| formula | symmetry | system | theory | remark | result |
|---|---|---|---|---|---|
| orthorhombic CdCu2GeS2Te2 | Fmm2 | - | DFT (r2SCAN) | - | calculated Eg 0.2 eV |
| orthorhombic Hf2SnBaO6 | Pmm2 | - | SevenNet-l3i5 (machine-learned potential) | without LO-TO splitting | highest phonon wavenumber at q = 0 (without LO–TO splitting) 666 cm-1 |
| monoclinic ZnMgSr4Sb4 | Cm | biaxial ε∥ = -1.5%, (001) plane | DFT (r2SCAN) | - | volume per atom 33 Å3/atom |
| GaBSbAs | Pmm2 | - | PET-MAD-S 1.6 (machine-learned potential) | without LO-TO splitting | highest phonon wavenumber at q = 0 (without LO–TO splitting) 573 cm-1 |
| KGaGeO4 | I-4 | -1% uniaxial strain along [110] | DFT (r2SCAN) | - | electron effective mass 0.52 m₀ |
| trigonal AgScP2Se6 | P-31c | - | HSE06+D3(BJ) | - | calculated Eg 2.4 eV |
| cubic SiF4 (silicon(IV) fluoride) | I-43m | - | AFQMC | - | energy of cohesion 5.042 eV atom⁻¹ |
| Sc5GaN6 | C2/m | +3% biaxial strain in the (001) plane | DFT-PBEsol | - | calculated Eg 0.2 eV |
| cubic Zn7Fe | Fm-3m | - | MS1 | - | density of states within about 0.2 eV of the Fermi energy 0.259 states/eV per atom; spin polarization ratio near the Fermi energy -17.68 %; maximum local spin moment 2.167 μ_B |
| orthorhombic AlZr3O | Cmcm | biaxial ε∥ = +0.5%, (001) plane | hybrid DFT (HSE06) | - | density of states within about 0.2 eV of the Fermi energy 0.413 states/eV per atom; strain energy per atom 0.680 meV per atom; mean in-plane stress (negative in compression) 1.299 GPa |
| monoclinic Sc4SeS4 | C2/m | - | DFT (r2SCAN) | - | density of states within about 0.2 eV of the Fermi energy 0.450 states/eV per atom |
| CuCrTe2 | R-3m | at 8 GPa | DFT-PBEsol | - | net spin moment 0.5 Bohr magnetons per atom |
| rhombohedral Mg3BeS2Se2 | R3m | - | DFT-PBEsol | without LO-TO splitting | highest phonon wavenumber at q = 0 (without LO–TO splitting) 582 cm-1 |
| CaLaZn | I4mm | -1.6% uniaxial strain along [100] | vdW-DF-C09 | - | density of states within about 0.2 eV of the Fermi energy 0.765 states/eV per atom; average vF 3.187 10⁵ m/s; strain energy per atom 0.810 meV per atom; uniaxial stress (+ tensile, − compressive) -0.765 GPa |
| trigonal NiCs2TeO6 | P-3m1 | - | GW (G0W0@r2SCAN) | - | calculated smallest direct gap 4.080 eV |
| Mg2ZnSn3O6 | Cm | - | DFT (r2SCAN) | - | directionally averaged hole effective mass (harmonic mean) 0.811 m₀ |